Relaxed structures from a DFT study of Ge on Si's site next to Ge on Si's site in Si3N4 (P63/m)

They can include metastable forms and reference structures, such as a clean host or a free molecule. Learned potentials proposed many of the starting structures, and made any amorphous part.

A periodic cell (Ge2N96Si70, charge -2), relaxed in HSE06:
168
Lattice="0 -13.173 0 11.4082 -6.5865 0 -3.8027 6.5865 11.6245" pbc="T T T"
Ge 2.412 -14.295 0.613
N 8.642 -15.382 0.739
Si 5.42 -14.696 0.709
Si 10.017 -14.337 0.735
N 5.193 -12.965 0.724
N 8.967 -11.223 0.728
Si -0.207 -10.481 0.732
Si 7.392 -10.502 0.728
N -0.004 -8.768 0.726
N 7.608 -8.789 0.748
N 4.825 -8.732 0.74
Si 1.593 -8.111 0.735
Si 9.2 -8.117 0.725
Si 6.241 -7.739 0.737
N 1.406 -6.393 0.738
N 9.03 -6.387 0.725
N 5.187 -4.641 0.724
Si 3.599 -3.926 0.705
N 0.963 -2.252 0.703
N 3.86 -2.23 0.741
N 1.406 -11.083 0.757
N 10.396 -17.587 2.184
Si 7.823 -15.855 2.187
N 6.25 -15.131 2.182
N 9.982 -13.386 2.186
N 2.369 -13.334 2.216
Si 5.172 -12.017 2.175
Si 9.81 -11.664 2.179
Si 2.207 -11.62 2.194
N 3.808 -10.96 2.19
N 6.58 -10.997 2.18
Si 4.015 -9.248 2.185
N 10.026 -8.565 2.185
N 2.433 -8.543 2.192
N 6.211 -6.791 2.192
Si 1.381 -5.435 2.18
Si 8.993 -5.434 2.177
Si 6.017 -5.067 2.177
N -0.009 -4.406 2.194
N 2.786 -4.419 2.174
N 7.61 -4.397 2.184
Si 0.204 -2.69 2.172
N 8.629 -15.361 3.641
Si 5.395 -14.692 3.624
N 5.213 -12.965 3.632
N 8.974 -11.203 3.623
Si -0.215 -10.487 3.645
Si 7.392 -10.5 3.631
N -0.005 -8.773 3.63
N 4.82 -8.755 3.639
N 7.604 -8.783 3.642
Si 1.588 -8.103 3.644
Si 9.197 -8.106 3.633
Si 6.226 -7.741 3.64
N 1.406 -6.38 3.638
N 9.018 -6.38 3.631
N 5.175 -4.611 3.628
Si 3.586 -3.903 3.621
N 1.02 -2.18 3.623
N 3.798 -2.186 3.628
Si 2.414 -1.139 3.623
Si 10.019 -14.322 3.654
N 1.375 -11.172 3.652
Si 5.181 -12.018 5.086
Si 2.202 -11.643 5.099
N 3.8 -10.978 5.086
N 6.584 -10.997 5.084
Si 4.005 -9.26 5.09
N 2.424 -8.55 5.094
N -1.441 -6.789 5.096
N 6.188 -6.789 5.088
Si 1.375 -5.43 5.09
Si 8.99 -5.429 5.088
Si -1.599 -5.063 5.083
Si 6.011 -5.063 5.082
N -0.002 -4.388 5.078
N 2.779 -4.407 5.077
N 7.602 -4.395 5.076
Si 0.213 -2.674 5.078
Si 7.822 -2.677 5.097
N -1.368 -1.961 5.078
N 6.231 -1.973 5.077
N 2.39 -0.197 5.085
N -1.019 2.181 5.094
N 5.22 -12.971 6.537
N 1.37 -11.192 6.549
N 9.004 -11.077 6.499
Si 7.394 -10.476 6.532
N -0.018 -8.758 6.534
N 4.83 -8.78 6.531
N 7.598 -8.763 6.539
Si 9.2 -8.11 6.533
Si 6.212 -7.742 6.538
N 1.406 -6.372 6.54
N 9.017 -6.391 6.527
N 5.164 -4.629 6.532
Si 3.587 -3.91 6.532
N 1.022 -2.16 6.526
N 3.803 -2.198 6.516
Si 5.395 -1.528 6.532
Si 2.431 -1.152 6.528
N 8.614 -15.382 6.555
Si -0.223 -10.475 6.567
Si 1.579 -8.103 6.56
Si -1.415 -7.713 6.612
N -1.556 -6.671 7.925
Si -1.559 -4.986 7.948
Si 5.185 -12.02 7.994
N 3.803 -10.982 7.983
N 6.598 -10.999 7.987
Si 4.004 -9.262 7.989
N 2.461 -8.518 7.983
N 6.155 -6.815 7.995
Si 1.387 -5.435 8.003
Si 5.992 -5.097 7.987
N 7.584 -4.466 7.956
N 0.039 -4.354 7.977
N 2.788 -4.401 7.985
Si 7.799 -2.763 7.996
Si 0.229 -2.647 7.988
N 6.208 -2.018 7.972
N -1.36 -1.949 7.984
N 2.421 -0.215 7.977
Si -2.406 1.136 7.992
Si 2.205 1.51 8.003
N -1.018 2.149 7.994
Si 7.413 -10.493 9.438
N 4.836 -8.802 9.442
N 7.6 -8.774 9.445
Si 1.538 -8.128 9.448
Si 6.209 -7.761 9.445
Ge -2.858 -6.991 9.406
N 1.45 -6.366 9.444
N 5.165 -4.641 9.443
N -2.341 -4.429 9.426
Si 3.591 -3.915 9.442
N 3.809 -2.204 9.438
N 1.027 -2.138 9.443
Si -2.209 -1.533 9.444
Si 5.406 -1.531 9.437
Si 2.448 -1.145 9.442
N -2.399 0.186 9.443
N 5.168 0.195 9.441
N 1.364 1.867 9.449
N -2.85 4.239 9.443
N 0.088 -8.845 9.46
Si -0.2 2.736 9.45
N -1.557 -6.633 10.837
Si 5.193 -12.024 10.89
N 3.811 -10.986 10.904
N 6.609 -11.007 10.896
Si 4.017 -9.267 10.9
N 2.486 -8.508 10.904
N 6.15 -6.824 10.9
Si 1.383 -5.434 10.884
Si 5.987 -5.108 10.898
Si -1.561 -4.955 10.911
N 7.576 -4.477 10.916
N 2.788 -4.403 10.901
N 0.043 -4.342 10.915
Si 7.78 -2.774 10.877
Si 0.232 -2.637 10.901
N -1.362 -1.951 10.906
N 6.2 -2.017 10.902
N 2.433 -0.221 10.91
Si -2.409 1.132 10.898
Si 2.216 1.502 10.887
N -1.016 2.137 10.903

A periodic cell (Ge2N96Si70, charge -1, net moment 1 μB), relaxed in HSE06:
168
Lattice="0 -13.173 0 11.4082 -6.5865 0 -3.8027 6.5865 11.6245" pbc="T T T"
N 8.629 -15.351 0.719
Si 5.421 -14.686 0.724
Ge 2.436 -14.26 0.718
Si 10.035 -14.334 0.71
N 5.196 -12.963 0.721
N 8.984 -11.2 0.707
Si 7.397 -10.498 0.715
N 0.006 -8.779 0.719
N 7.618 -8.782 0.729
N 4.835 -8.73 0.744
Si 1.594 -8.1 0.723
Si 9.208 -8.1 0.729
Si 6.244 -7.735 0.74
N 1.399 -6.373 0.728
N 9.021 -6.375 0.733
N 5.174 -4.645 0.737
Si 3.599 -3.922 0.734
N 0.977 -2.202 0.732
N 3.866 -2.23 0.732
Si -0.21 -10.505 0.754
N 1.253 -11.309 1.003
Si 9.817 -11.661 2.149
N 10.327 -17.533 2.217
Si 7.827 -15.854 2.174
N 6.25 -15.131 2.181
N 9.999 -13.384 2.159
Si 5.167 -12.013 2.176
N 3.798 -10.962 2.215
N 6.579 -10.996 2.161
Si 4.017 -9.252 2.182
N 10.032 -8.555 2.189
N 2.435 -8.543 2.178
N 6.217 -6.793 2.194
Si 1.378 -5.432 2.181
Si 8.976 -5.424 2.191
Si 6.011 -5.074 2.187
N -0.004 -4.397 2.181
N 2.783 -4.413 2.186
N 7.59 -4.392 2.18
Si 0.205 -2.681 2.19
N 2.457 -13.354 2.304
Si 2.206 -11.653 2.311
N 8.625 -15.349 3.627
Si 5.401 -14.691 3.63
Si 10.033 -14.338 3.607
N 5.219 -12.967 3.63
N 8.972 -11.211 3.584
Si 7.389 -10.503 3.613
N 0.005 -8.785 3.625
N 4.822 -8.756 3.64
N 7.607 -8.788 3.634
Si 1.594 -8.111 3.631
Si 9.196 -8.107 3.639
Si 6.23 -7.745 3.641
N 1.411 -6.384 3.631
N 9.008 -6.383 3.641
N 5.172 -4.63 3.636
Si 3.592 -3.919 3.639
N 1.025 -2.185 3.645
N 1.365 -11.192 3.747
Si -0.22 -10.501 3.653
N 3.815 -2.21 3.658
Si 2.436 -1.17 3.686
N -1.396 -6.802 5.048
Si -1.593 -5.078 5.02
Si 5.182 -12.019 5.082
N 3.8 -10.981 5.113
N 6.574 -10.99 5.06
Si 4.014 -9.263 5.089
N 2.433 -8.553 5.085
N 6.201 -6.794 5.091
Si 1.378 -5.437 5.083
Si 8.98 -5.433 5.093
Si 6.012 -5.071 5.086
N -0.002 -4.397 5.066
N 2.781 -4.416 5.089
N 7.599 -4.393 5.08
Si 0.211 -2.68 5.093
Si 7.817 -2.677 5.077
N -1.37 -1.965 5.09
N 6.234 -1.969 5.084
N 2.402 -0.214 5.133
N -1.034 2.178 5.108
Si 2.21 -11.662 5.155
N 8.967 -11.213 6.431
N 8.629 -15.354 6.523
N 5.21 -12.969 6.534
Si 7.387 -10.501 6.517
N 0.011 -8.796 6.518
N 4.815 -8.753 6.539
N 7.608 -8.782 6.533
Si 1.596 -8.108 6.537
Si 9.198 -8.107 6.544
Si -1.367 -7.758 6.499
Si 6.227 -7.745 6.542
N 1.412 -6.383 6.535
N 9.011 -6.38 6.546
N 5.174 -4.619 6.534
Si 3.589 -3.915 6.541
N 1.02 -2.182 6.548
Si 5.395 -1.52 6.537
N 1.362 -11.216 6.589
Si -0.216 -10.505 6.553
N 3.806 -2.202 6.553
Si 2.424 -1.163 6.57
N 6.517 -10.941 7.949
N -1.371 -6.809 7.924
Si -1.602 -5.092 7.869
Si 5.168 -12.007 7.982
N 3.782 -10.975 8.005
Si 4.014 -9.262 7.992
N 2.428 -8.552 7.993
N 6.196 -6.788 7.987
Si 1.37 -5.43 7.989
Si 6.016 -5.064 7.983
N -0.01 -4.392 7.96
N 2.78 -4.412 7.991
N 7.605 -4.385 7.98
Si 0.207 -2.679 8
Si 7.824 -2.668 7.983
N -1.368 -1.955 7.995
N 6.236 -1.966 7.986
N 2.406 -0.203 8.012
Si -2.425 1.159 7.996
Si 2.2 1.518 8.028
N -1.026 2.183 8.007
N -2.549 -4.674 9.154
Si 7.384 -10.49 9.408
N -0.004 -8.767 9.443
N 4.825 -8.759 9.44
N 7.606 -8.768 9.444
Si 1.589 -8.094 9.445
Si -1.384 -7.7 9.415
Si 6.228 -7.738 9.44
N 1.411 -6.371 9.442
N 5.18 -4.614 9.431
Si 3.594 -3.913 9.441
N 1.031 -2.153 9.437
N 3.812 -2.197 9.445
Si -2.21 -1.513 9.449
Si 5.399 -1.511 9.439
N -2.402 0.214 9.446
N 5.213 0.213 9.438
N -2.779 4.418 9.432
Si 2.437 -1.153 9.455
N 1.362 1.97 9.473
Si -0.219 2.693 9.459
N -1.419 -6.719 10.811
Si 5.196 -12.012 10.898
N 3.804 -10.977 10.901
N 6.594 -10.994 10.894
Si 4.021 -9.262 10.891
N 2.445 -8.543 10.89
N 6.191 -6.788 10.889
Si 1.364 -5.411 10.893
Si 6.014 -5.064 10.882
Ge -1.74 -4.845 10.88
N 2.802 -4.421 10.891
N 7.601 -4.387 10.882
N 0.058 -4.318 10.902
Si 7.814 -2.669 10.887
Si 0.24 -2.631 10.904
N 6.23 -1.961 10.892
N -1.34 -1.908 10.899
N 2.413 -0.206 10.908
Si -2.426 1.161 10.899
Si 2.215 1.517 10.912
N -1.025 2.183 10.908

A periodic cell (Ge2N96Si70), relaxed in HSE06:
168
Lattice="0 -13.173 0 11.4082 -6.5865 0 -3.8027 6.5865 11.6245" pbc="T T T"
N 8.632 -15.358 0.723
Si 5.433 -14.699 0.726
Si 10.022 -14.323 0.72
N 5.205 -12.974 0.723
N 8.989 -11.199 0.723
Si -0.235 -10.482 0.743
Si 7.406 -10.496 0.725
N -0.006 -8.771 0.724
N 7.616 -8.782 0.728
N 4.828 -8.724 0.735
Si 1.589 -8.109 0.729
Si 9.208 -8.11 0.727
Si 6.245 -7.732 0.734
N 1.41 -6.384 0.726
N 9.031 -6.383 0.728
N 5.192 -4.653 0.729
Si 3.614 -3.95 0.73
N 3.883 -2.257 0.735
N 0.971 -2.227 0.732
Ge 2.443 -1.157 0.738
N 1.34 -11.179 0.806
N 10.372 -17.571 2.196
Si 7.83 -15.855 2.18
N 6.256 -15.135 2.185
N 9.989 -13.381 2.173
Si 5.178 -12.015 2.175
Si 9.814 -11.658 2.175
Si 2.209 -11.62 2.227
N 3.806 -10.961 2.179
N 6.585 -10.997 2.17
Si 4.019 -9.245 2.18
N 2.429 -8.552 2.181
N 10.028 -8.564 2.188
N 6.22 -6.793 2.191
Si 1.382 -5.438 2.182
Si 8.986 -5.437 2.185
Si 6.023 -5.073 2.187
N -0.003 -4.407 2.193
N 2.788 -4.422 2.18
N 7.609 -4.394 2.18
Si 0.198 -2.693 2.194
N 2.399 -13.333 2.263
N 8.633 -15.356 3.633
Si 5.398 -14.691 3.629
Si 10.027 -14.328 3.624
N 5.213 -12.965 3.628
N 8.975 -11.204 3.62
Si -0.22 -10.49 3.647
Si 7.391 -10.5 3.625
N -0.001 -8.777 3.63
N 4.822 -8.755 3.635
N 7.605 -8.786 3.638
Si 1.592 -8.107 3.635
Si 9.195 -8.11 3.638
Si 6.23 -7.742 3.64
N 1.41 -6.384 3.636
N 9.017 -6.385 3.638
N 5.178 -4.616 3.631
Si 3.592 -3.911 3.632
N 1.02 -2.182 3.64
N 3.802 -2.193 3.634
N 1.37 -11.179 3.67
Si 2.42 -1.152 3.668
Si 5.18 -12.019 5.081
Si 2.208 -11.648 5.109
N 3.801 -10.977 5.089
N 6.579 -10.995 5.075
Si 4.014 -9.26 5.085
N 2.429 -8.555 5.087
N -1.41 -6.791 5.071
N 6.198 -6.79 5.088
Si 1.38 -5.433 5.086
Si 8.984 -5.433 5.09
Si -1.594 -5.066 5.068
Si 6.012 -5.065 5.085
N -0.002 -4.393 5.088
N 2.783 -4.411 5.084
N 7.603 -4.393 5.082
Si 0.211 -2.677 5.093
Si 7.817 -2.678 5.08
N -1.374 -1.972 5.09
N 6.232 -1.97 5.081
N 2.388 -0.202 5.112
N -1.025 2.177 5.096
N 8.626 -15.352 6.53
N 5.212 -12.969 6.534
N 8.971 -11.202 6.509
Si -0.214 -10.497 6.547
Si 7.387 -10.494 6.526
N 0 -8.781 6.533
N 4.822 -8.76 6.536
N 7.605 -8.78 6.539
Si 1.592 -8.106 6.539
Si 9.197 -8.108 6.541
Si -1.382 -7.742 6.519
Si 6.224 -7.74 6.539
N 1.409 -6.38 6.539
N 9.015 -6.383 6.541
N 5.176 -4.613 6.535
Si 3.59 -3.911 6.537
N 1.02 -2.177 6.546
N 3.803 -2.196 6.539
Si 5.395 -1.521 6.534
N 1.371 -11.199 6.556
Si 2.423 -1.155 6.554
Si 5.176 -12.019 7.985
N 3.799 -10.977 7.993
N 6.562 -10.981 7.973
Si 4.016 -9.263 7.987
N 2.431 -8.556 7.989
N -1.413 -6.791 7.964
N 6.19 -6.788 7.988
Si 1.38 -5.431 7.992
Si -1.599 -5.063 7.952
Si 6.015 -5.064 7.984
N -0.004 -4.391 7.994
N 2.782 -4.408 7.991
N 7.607 -4.396 7.981
Si 0.211 -2.672 7.997
Si 7.817 -2.681 7.981
N -1.374 -1.967 7.993
N 6.234 -1.972 7.985
N 2.406 -0.2 7.998
Si -2.42 1.151 7.994
Si 2.21 1.522 8.001
N -1.018 2.172 7.999
Si 7.364 -10.473 9.422
N 0.007 -8.79 9.434
N 4.829 -8.768 9.438
N 7.595 -8.764 9.445
Si 1.597 -8.108 9.443
Si -1.38 -7.757 9.403
Si 6.217 -7.73 9.441
N 1.419 -6.381 9.443
N -2.467 -4.567 9.351
N 5.184 -4.612 9.436
Si 3.601 -3.911 9.438
N 3.81 -2.196 9.439
N 1.023 -2.146 9.44
Si -2.214 -1.524 9.444
Si 5.4 -1.52 9.438
Si 2.438 -1.149 9.446
N -2.39 0.201 9.446
N 5.222 0.206 9.44
N -2.782 4.394 9.433
N 1.379 1.965 9.456
Si -0.206 2.668 9.45
N -1.397 -6.805 10.821
Si 5.196 -12.022 10.897
N 3.815 -10.981 10.896
N 6.596 -10.994 10.895
Si 4.027 -9.267 10.891
N 2.451 -8.551 10.889
N 6.18 -6.789 10.895
Si 1.413 -5.431 10.895
Si 6.012 -5.066 10.891
Ge -1.595 -5.007 10.883
N 2.815 -4.419 10.895
N 7.604 -4.404 10.885
N 0.089 -4.339 10.901
Si 7.808 -2.69 10.886
Si 0.238 -2.634 10.901
N -1.377 -1.985 10.899
N 6.23 -1.973 10.89
N 2.421 -0.208 10.9
Si -2.421 1.15 10.898
Si 2.227 1.512 10.9
N -1.014 2.165 10.902

A periodic cell (Ge2N96Si70), relaxed in HSE06:
168
Lattice="0 -13.173 0 11.4082 -6.5865 0 -3.8027 6.5865 11.6245" pbc="T T T"
N 8.628 -15.356 0.722
Si 5.429 -14.696 0.725
Si 10.018 -14.32 0.72
N 5.201 -12.972 0.723
N 8.985 -11.196 0.723
Si -0.239 -10.479 0.742
Si 7.402 -10.493 0.724
N -0.01 -8.769 0.723
N 7.612 -8.779 0.728
N 4.824 -8.721 0.735
Si 1.585 -8.107 0.728
Si 9.204 -8.107 0.726
Si 6.241 -7.729 0.734
N 1.406 -6.382 0.725
N 9.027 -6.38 0.728
N 5.188 -4.651 0.728
Si 3.61 -3.947 0.729
N 3.879 -2.254 0.734
N 0.968 -2.224 0.731
Ge 2.439 -1.155 0.738
N 1.336 -11.177 0.805
N 10.369 -17.568 2.195
Si 7.826 -15.852 2.18
N 6.252 -15.132 2.185
N 9.985 -13.378 2.172
Si 5.175 -12.012 2.175
Si 9.811 -11.655 2.174
Si 2.206 -11.618 2.227
N 3.802 -10.958 2.178
N 6.582 -10.994 2.169
Si 4.015 -9.242 2.179
N 10.024 -8.561 2.188
N 2.425 -8.549 2.18
N 6.216 -6.79 2.19
Si 1.378 -5.436 2.181
Si 8.982 -5.434 2.185
Si 6.019 -5.071 2.186
N -0.007 -4.404 2.193
N 2.784 -4.42 2.18
N 7.605 -4.392 2.18
Si 0.194 -2.69 2.194
N 2.395 -13.331 2.263
N 8.629 -15.353 3.632
Si 5.394 -14.688 3.628
Si 10.023 -14.325 3.624
N 5.209 -12.963 3.627
N 8.971 -11.202 3.62
Si -0.224 -10.487 3.646
Si 7.387 -10.498 3.625
N -0.004 -8.775 3.629
N 4.818 -8.752 3.635
N 7.601 -8.784 3.638
Si 1.588 -8.105 3.635
Si 9.191 -8.108 3.638
Si 6.226 -7.739 3.639
N 1.406 -6.381 3.635
N 9.013 -6.382 3.637
N 5.174 -4.613 3.631
Si 3.588 -3.908 3.631
N 1.017 -2.18 3.639
N 3.799 -2.19 3.634
N 1.366 -11.176 3.67
Si 2.416 -1.15 3.667
Si 5.177 -12.016 5.081
Si 2.204 -11.646 5.108
N 3.797 -10.974 5.089
N 6.576 -10.992 5.075
Si 4.01 -9.257 5.085
N 2.425 -8.552 5.086
N -1.414 -6.788 5.07
N 6.194 -6.787 5.087
Si 1.376 -5.43 5.085
Si 8.98 -5.431 5.089
Si -1.598 -5.064 5.067
Si 6.009 -5.063 5.084
N -0.006 -4.39 5.087
N 2.779 -4.408 5.084
N 7.6 -4.39 5.081
Si 0.207 -2.675 5.092
Si 7.813 -2.675 5.08
N -1.378 -1.97 5.089
N 6.228 -1.967 5.081
N 2.384 -0.199 5.112
N -1.029 2.18 5.096
N 8.622 -15.35 6.529
N 5.208 -12.967 6.533
N 8.967 -11.199 6.508
Si -0.218 -10.494 6.546
Si 7.383 -10.492 6.525
N -0.004 -8.779 6.532
N 4.818 -8.758 6.535
N 7.601 -8.777 6.538
Si 1.588 -8.103 6.538
Si 9.194 -8.105 6.54
Si -1.386 -7.74 6.518
Si 6.22 -7.737 6.538
N 1.405 -6.378 6.539
N 9.011 -6.38 6.54
N 5.172 -4.611 6.534
Si 3.586 -3.908 6.536
N 1.016 -2.175 6.545
N 3.799 -2.193 6.538
Si 5.391 -1.519 6.533
N 1.367 -11.196 6.556
Si 2.419 -1.153 6.553
Si 5.172 -12.016 7.984
N 3.795 -10.974 7.992
N 6.558 -10.978 7.972
Si 4.012 -9.26 7.987
N 2.427 -8.554 7.988
N -1.416 -6.788 7.964
N 6.186 -6.785 7.987
Si 1.376 -5.428 7.992
Si -1.603 -5.06 7.952
Si 6.012 -5.061 7.984
N -0.008 -4.388 7.994
N 2.779 -4.405 7.99
N 7.604 -4.393 7.981
Si 0.207 -2.669 7.996
Si 7.813 -2.678 7.981
N -1.378 -1.964 7.992
N 6.23 -1.969 7.984
N 2.402 -0.197 7.997
Si -2.424 1.154 7.993
Si 2.207 1.525 8.001
N -1.021 2.174 7.998
Si 7.36 -10.47 9.421
N 0.003 -8.787 9.433
N 4.825 -8.765 9.437
N 7.592 -8.762 9.444
Si 1.594 -8.105 9.442
Si -1.383 -7.754 9.403
Si 6.213 -7.727 9.44
N 1.415 -6.379 9.443
N -2.471 -4.565 9.351
N 5.18 -4.609 9.435
Si 3.598 -3.908 9.438
N 3.806 -2.193 9.438
N 1.019 -2.143 9.439
Si -2.218 -1.521 9.443
Si 5.396 -1.517 9.437
Si 2.434 -1.146 9.445
N -2.394 0.204 9.445
N 5.218 0.209 9.439
Si -0.21 2.671 9.45
N -2.786 4.396 9.433
N 1.375 1.967 9.456
N -1.401 -6.802 10.82
Si 5.192 -12.02 10.896
N 3.811 -10.979 10.896
N 6.592 -10.992 10.895
Si 4.023 -9.265 10.891
N 2.447 -8.548 10.889
N 6.176 -6.786 10.894
Si 1.409 -5.428 10.894
Si 6.008 -5.064 10.891
Ge -1.599 -5.004 10.882
N 2.812 -4.416 10.895
N 7.6 -4.401 10.884
N 0.085 -4.336 10.9
Si 7.804 -2.687 10.886
Si 0.234 -2.631 10.901
N -1.381 -1.982 10.898
N 6.226 -1.971 10.889
N 2.417 -0.205 10.899
Si -2.425 1.153 10.897
Si 2.223 1.515 10.9
N -1.017 2.168 10.901

A periodic cell (Ge2N96Si70, charge -1, net moment 1 μB), relaxed in HSE06:
168
Lattice="0 -13.173 0 11.4082 -6.5865 0 -3.8027 6.5865 11.6245" pbc="T T T"
N 8.637 -15.38 0.73
Si 5.426 -14.695 0.709
Ge 2.432 -14.315 0.683
Si 10.013 -14.336 0.727
N 5.185 -12.965 0.721
N 8.965 -11.218 0.721
Si -0.217 -10.482 0.735
Si 7.388 -10.5 0.724
N -0.009 -8.771 0.723
N 7.604 -8.788 0.743
N 4.821 -8.726 0.737
Si 1.587 -8.109 0.734
Si 9.193 -8.113 0.731
Si 6.239 -7.734 0.737
N 1.404 -6.391 0.734
N 9.025 -6.386 0.727
N 5.185 -4.646 0.724
Si 3.601 -3.938 0.709
N 0.96 -2.236 0.71
N 3.87 -2.242 0.748
N 1.394 -11.103 0.759
N 10.391 -17.586 2.185
Si 7.821 -15.855 2.181
N 6.251 -15.128 2.18
N 9.981 -13.383 2.174
N 2.371 -13.329 2.239
Si 5.17 -12.016 2.174
Si 9.807 -11.66 2.171
Si 2.207 -11.614 2.205
N 3.805 -10.957 2.185
N 6.576 -10.997 2.175
Si 4.014 -9.244 2.183
N 10.022 -8.564 2.187
N 2.427 -8.546 2.188
N 6.211 -6.791 2.191
Si 1.378 -5.434 2.18
Si 8.988 -5.434 2.18
Si 6.016 -5.068 2.179
N -0.011 -4.403 2.189
N 2.783 -4.418 2.175
N 7.607 -4.396 2.183
Si 0.197 -2.688 2.184
N 8.629 -15.358 3.634
Si 5.392 -14.69 3.621
Si 10.019 -14.322 3.633
N 5.208 -12.964 3.628
N 8.97 -11.201 3.616
Si -0.22 -10.486 3.646
Si 7.386 -10.498 3.626
N -0.007 -8.772 3.625
N 4.818 -8.753 3.637
N 7.6 -8.783 3.641
Si 1.586 -8.103 3.64
Si 9.192 -8.106 3.636
Si 6.223 -7.739 3.639
N 1.401 -6.379 3.636
N 9.014 -6.381 3.634
N 5.173 -4.61 3.628
Si 3.584 -3.904 3.623
N 1.017 -2.177 3.63
N 3.796 -2.186 3.63
Si 2.414 -1.14 3.646
N 1.371 -11.17 3.656
Si 5.175 -12.017 5.082
Si 2.201 -11.641 5.103
N 3.797 -10.975 5.084
N 6.579 -10.997 5.079
Si 4.003 -9.259 5.087
N 2.423 -8.548 5.091
N -1.437 -6.786 5.077
N 6.187 -6.787 5.087
Si 1.374 -5.429 5.087
Si 8.986 -5.43 5.089
Si -1.6 -5.057 5.068
Si 6.008 -5.063 5.081
N -0.005 -4.386 5.08
N 2.777 -4.406 5.078
N 7.6 -4.392 5.08
Si 0.209 -2.671 5.084
Si 7.816 -2.675 5.084
N -1.374 -1.964 5.082
N 6.229 -1.97 5.075
N 2.389 -0.194 5.096
N -1.024 2.181 5.094
N 8.613 -15.368 6.547
N 5.214 -12.969 6.533
N 8.993 -11.097 6.493
Si 7.383 -10.477 6.525
N -0.013 -8.767 6.521
N 4.824 -8.778 6.532
N 7.593 -8.766 6.539
Si 9.193 -8.109 6.534
Si 6.208 -7.742 6.536
N 1.397 -6.372 6.538
N 9.015 -6.389 6.531
N 5.163 -4.625 6.532
Si 3.584 -3.909 6.531
N 1.019 -2.154 6.531
N 3.8 -2.196 6.521
Si 5.389 -1.522 6.526
Si 2.429 -1.148 6.538
N 1.368 -11.194 6.553
Si -0.223 -10.484 6.563
Si 1.583 -8.102 6.555
Si -1.397 -7.732 6.551
N -1.489 -6.672 7.885
Si -1.564 -4.96 7.932
Si 5.181 -12.02 7.989
N 3.802 -10.982 7.987
N 6.6 -11.01 7.984
Si 3.999 -9.261 7.988
N 2.448 -8.526 7.985
N 6.16 -6.814 7.993
Si 1.384 -5.434 7.999
Si 5.986 -5.098 7.985
N 7.58 -4.457 7.961
N 2.783 -4.4 7.984
N 0.032 -4.349 7.98
Si 7.776 -2.759 7.967
Si 0.226 -2.64 7.99
N -1.373 -1.964 7.988
N 6.212 -1.996 7.973
N 2.421 -0.209 7.986
Si -2.408 1.14 7.991
Si 2.203 1.516 8.006
N -1.026 2.161 7.996
Si 7.396 -10.492 9.437
N 4.835 -8.802 9.438
N 7.602 -8.78 9.443
Si 1.524 -8.127 9.445
Si 6.208 -7.762 9.441
Ge -2.407 -7.17 9.406
N 1.431 -6.365 9.442
N 5.163 -4.635 9.439
N -2.383 -4.523 9.426
Si 3.586 -3.916 9.44
N 3.804 -2.203 9.438
N 1.021 -2.133 9.444
Si -2.214 -1.524 9.444
Si 5.395 -1.534 9.437
Si 2.442 -1.143 9.445
N -2.4 0.191 9.443
N 5.215 0.195 9.44
N -2.863 4.231 9.441
N 0.045 -8.815 9.453
N 1.362 1.894 9.451
Si -0.203 2.745 9.45
Si 5.189 -12.025 10.894
N 3.81 -10.986 10.899
N 6.608 -11.015 10.896
Si 4.012 -9.267 10.893
N 2.472 -8.517 10.895
N 6.155 -6.822 10.893
N -1.476 -6.635 10.89
Si 1.379 -5.432 10.883
Si 5.982 -5.108 10.893
Si -1.564 -4.934 10.925
N 7.574 -4.467 10.909
N 2.783 -4.403 10.898
N 0.037 -4.336 10.909
Si 7.759 -2.769 10.905
Si 0.23 -2.63 10.901
N -1.374 -1.965 10.902
N 6.202 -2 10.901
N 2.433 -0.216 10.907
Si -2.411 1.137 10.898
Si 2.214 1.506 10.888
N -1.022 2.15 10.901
